Q: What does r²SCAN give for a neutral Ir-site vacancy ($\mathrm{V_{Ir}}$) (next to 9 Ir and 3 Rh) in Ir$_4$Rh intermetallic in R$\bar{3}$m (35-atom supercell, Rh-rich conditions)?
A: The defect formation energy is 1.70 eV.

Task: estimate the HSE result for a neutral Y-site vacancy ($\mathrm{V_{Y}}$) in Y$_2$HfP$_3$ (yttrium hafnium phosphide) in I4/mmm (vs. pure elements, 30 atoms/cell) (remark: doubtful: it includes the strain energy of another functional's geometry).
Answer: defect formation energy 5.07 eV

Q: What does EAM (force field) give for a neutral Ni interstitial in Ni in Fm-3m (27-atom cell, from the pure elements)?
A: The defect formation energy is 4.74 eV.

Task: estimate the PET-OMat-S+D3(BJ) (machine-learned potential) result for a neutral Ga-site vacancy ($\mathrm{V_{Ga}}$) (site 7 of 8) in Ga$_8$Te$_4$SeS$_3$ in Pm (vs. pure elements, 32 atoms/cell).
Answer: defect formation energy 1.81 eV

Task: estimate the PET-OMat-S (machine-learned potential) result for a neutral Li-on-Ta antisite in LiBa4Ta3O12 in Im-3m (40-atom cell, from the pure elements).
Answer: defect formation energy 10.85 eV

Task: estimate the r²SCAN+SOC result for a neutral Ca vacancy (14-fold site) in Ca3Au4Sn in R-3m (32-atom cell, from the pure elements) (remark: doubtful: it includes the strain energy of another functional's geometry).
Answer: defect formation energy 2.15 eV

Task: estimate the GGA-PBEsol result for a neutral Bi-on-Y antisite ($\mathrm{Bi_{Y}}$) in Y$_2$BiSbO$_8$ in Cmmm (vs. pure elements, 24 atoms/cell).
Answer: defect formation energy 6.31 eV

Task: estimate the vdW-DF-C09 result for a neutral O-site vacancy ($\mathrm{V_{O}}$) (next to 5 Ca and 1 Zn) in Ca$_3$ZnO$_4$ (calcium zinc oxide) in Cmmm (vs. pure elements, 32 atoms/cell) (remark: doubtful: it includes the strain energy of another functional's geometry).
Answer: defect formation energy 6.46 eV

Task: estimate the r²SCAN+rVV10 result for a neutral Mg-site vacancy ($\mathrm{V_{Mg}}$) in MgZn$_2$S$_2$Se in Cm (vs. pure elements, 36 atoms/cell).
Answer: defect formation energy 5.87 eV

Task: estimate the PET-OMAD-S (machine-learned potential) result for a neutral S-site vacancy ($\mathrm{V_{S}}$) (next to 4 Pb and 2 Sn) in Pb$_3$CdSn$_2$S$_6$ (lead cadmium tin sulfide) in P$\bar{1}$ (vs. pure elements, 36 atoms/cell).
Answer: defect formation energy 1.91 eV

Task: estimate the PET-OMAD-S (machine-learned potential) result for a neutral Ir-site vacancy ($\mathrm{V_{Ir}}$) (site 1 of 3) in Sr$_2$MgIr$_4$Ge$_3$ (strontium magnesium iridium germanide) in P$\bar{4}$m2 (vs. pure elements, 30 atoms/cell).
Answer: defect formation energy 1.46 eV

Q: What does PET-OMat-S (machine-learned potential) give for a neutral P vacancy (5-fold site) in Sr2ScPd7P3 in I-4m2 (26-atom cell, from the pure elements)?
A: The defect formation energy is 2.10 eV.

Task: estimate the PET-OMat-S (machine-learned potential) result for a neutral Rh-site vacancy ($\mathrm{V_{Rh}}$) (site 2 of 3) in Sr$_3$Rh$_8$B$_6$ (strontium rhodium boride) in Fmmm (vs. pure elements, 34 atoms/cell).
Answer: defect formation energy 2.57 eV

Q: What does r²SCAN give for a neutral O interstitial in Pd5Sn7 in I4mm (36-atom cell, Sn-rich)?
A: The defect formation energy is -1.48 eV.

Task: estimate the PET-OMat-S (machine-learned potential) result for a neutral Hf-on-Ti antisite in HfTi2Si2 in P4/mbm (30-atom cell, from the pure elements).
Answer: defect formation energy 0.05 eV

Q: What does GGA-PBEsol give for a neutral Ir vacancy in MgScIrPt in P4mm (32-atom cell, from the pure elements)?
A: The defect formation energy is 1.53 eV.

Q: What does TM give for a neutral native In interstitial (In_i) in Al2GaInP4 in I-4 (32-atom cell, from the pure elements) (remark: doubtful: it includes the strain energy of another functional's geometry)?
A: The defect formation energy is 4.41 eV.

Q: What does GAM give for a neutral Co-site vacancy ($\mathrm{V_{Co}}$) (next to 10 Co and 2 Rh) in RhCo$_8$ intermetallic in I4/mmm (27-atom supercell, Rh-rich conditions) (remark: doubtful: it includes the strain energy of another functional's geometry)?
A: The defect formation energy is 2.29 eV.

Task: estimate the mBEEF result for a neutral Cs-site vacancy ($\mathrm{V_{Cs}}$) in Cs$_2$SiH$_6$ in Fm$\bar{3}$m (vs. pure elements, 36 atoms/cell) (remark: doubtful: it includes the strain energy of another functional's geometry).
Answer: defect formation energy 3.77 eV

Task: estimate the r²SCAN+SOC result for a neutral Zr vacancy in MgZrGa6 in P4/mmm (32-atom cell, from the pure elements).
Answer: defect formation energy 2.43 eV

Q: What does r²SCAN give for a neutral Co-site vacancy ($\mathrm{V_{Co}}$) in Hf$_3$Co$_2$Zn$_3$ intermetallic in P31m (vs. pure elements, 24 atoms/cell)?
A: The defect formation energy is 0.69 eV.

Task: estimate the r²SCAN+D3(BJ) result for a neutral Bi-site vacancy ($\mathrm{V_{Bi}}$) (site 4 of 4) in BiI (bismuth iodide) in P$\bar{1}$ (32-atom supercell, Bi-rich conditions).
Answer: defect formation energy 1.37 eV

Q: What does SevenNet-0 (machine-learned potential) give for a neutral Mo-site vacancy ($\mathrm{V_{Mo}}$) in Ta$_3$Mo intermetallic in Fm$\bar{3}$m (32-atom supercell, Ta-rich conditions)?
A: The defect formation energy is 2.90 eV.

Task: estimate the rev-vdW-DF2 result for a neutral Nb-site vacancy ($\mathrm{V_{Nb}}$) (site 5 of 6) in Nb$_3$Se$_5$ (niobium selenide) in P1 (48-atom supercell, Nb-rich conditions) (remark: doubtful: it includes the strain energy of another functional's geometry).
Answer: defect formation energy 3.65 eV

Q: What does HSE give for a neutral Pd-on-Cl antisite ($\mathrm{Pd_{Cl}}$) in a sheet of PdCl$_2$ (palladium chloride) (36-atom supercell, Pd-rich conditions)?
A: The defect formation energy is 2.07 eV.

Task: estimate the r²SCAN result for a neutral Mg-site vacancy ($\mathrm{V_{Mg}}$) in Mg$_6$NiO$_8$ (magnesium nickel oxide) in Fm$\bar{3}$m (vs. pure elements, 30 atoms/cell).
Answer: defect formation energy 9.22 eV

Q: What does GGA-PBEsol give for a neutral Hf-site vacancy ($\mathrm{V_{Hf}}$) in ScHfAl$_4$ intermetallic in F$\bar{4}$3m (vs. pure elements, 48 atoms/cell)?
A: The defect formation energy is 2.60 eV.

Q: What does r²SCAN+rVV10 give for a neutral Hf vacancy (8-fold site) in Hf2STe3 in C2/m (36-atom cell, from the pure elements) (remark: doubtful: it includes the strain energy of another functional's geometry)?
A: The defect formation energy is 5.27 eV.

Q: What does r²SCAN+SOC give for the neutral Ca self-interstitial ($\mathrm{Ca_{i}}$) in Ca$_2$AgGa$_3$Al$_4$ intermetallic in P$\bar{4}$m2 (vs. pure elements, 30 atoms/cell) (remark: doubtful: it includes the strain energy of another functional's geometry)?
A: The defect formation energy is 2.91 eV.

Task: estimate the SevenNet-0 (machine-learned potential) result for a neutral Se-site vacancy ($\mathrm{V_{Se}}$) (site 3 of 4) in InBi$_4$Se$_7$ (indium bismuth selenide) in P$\bar{3}$m1 (vs. pure elements, 36 atoms/cell) (remark: doubtful: it includes the strain energy of another functional's geometry).
Answer: defect formation energy 1.44 eV

Q: What does GGA-PBEsol give for a neutral Ir-site vacancy ($\mathrm{V_{Ir}}$) in Sc$_4$Ir$_2$Pt intermetallic in R$\bar{3}$m (vs. pure elements, 28 atoms/cell)?
A: The defect formation energy is 2.86 eV.

Q: What does MACE-MPA-0 (machine-learned potential) give for a neutral Al-site vacancy ($\mathrm{V_{Al}}$) (next to 6 Al, 6 Rh and 2 Ru) in RuRh$_3$Al$_4$ intermetallic in Pmmm (vs. pure elements, 32 atoms/cell)?
A: The defect formation energy is 3.45 eV.